Computed values

With r2SCAN+rVV10, we obtain for a Sb atom (in C4H12N2Sb; bonded to 2 N, and to O of the surface) of the adsorbed product of the step O-H* + Sb(NMe2)3 → O-Sb(NMe2)2* + HNMe2 on hydroxylated α-Al2O3(0001), with 15.3 bridging OH per nm² (coverage 0.73 per nm²) (remark: the product may have lower forms) a shortest bond length Sb-N of 2.08 Å, a longest bond length Sb-N of 2.09 Å, a bond length Sb-O (to the surface) of 1.95 Å and a height above the adsorbate-free surface's top heavy atom of 1.9 Å.